Calculated properties

Crystal	Space group	Functional	400–700 nm absorption cross section per volume of a sphere in water in the small-particle limit [μm²/μm³]	700–1350 nm absorption cross section per volume of a sphere in water in the small-particle limit [μm²/μm³]
Yb₄As₂O	I4/mmm	r2SCAN meta-GGA	11	9.5
Ca₂PdZn	P4/mmm	r2SCAN meta-GGA	39	6.2
DyOs₂	P6₃/mmc	r2SCAN meta-GGA	11	3.6
LaBi2Cu2O4Te2	I4/mmm	r2SCAN+rVV10	8.0	9.0
Pd₈AuAl₂	C2/m	r2SCAN meta-GGA	20	4.4
TiRuSi	Pnma	r2SCAN meta-GGA	10	3.4
Fe (elemental iron)	R-3m	r2SCAN meta-GGA	15	5.9
BaCuGa₆	P4/mmm	r2SCAN meta-GGA	12	4.6
Hf₃Cu₂Ge₃	Cmcm	r2SCAN meta-GGA	13	5.0
Ba2Sr2Pd	P4/mmm	r2SCAN meta-GGA	44	8.5
Sr₅Ca₂Sn₃N₂	Cmmm	r2SCAN meta-GGA	12	3.4
Sc4Co3Au	P4/mmm	r2SCAN meta-GGA	14	8.5
Zr₅Ru₆Sb	Immm	r2SCAN meta-GGA	8.5	3.5
PuAgSn	P6₃/mmc	r2SCAN meta-GGA	17	5.4
AlB2-type LuB2	P6/mmm	r2SCAN meta-GGA	17	15
Y₅Pd₄Au	P4/mmm	r2SCAN meta-GGA	34	7.5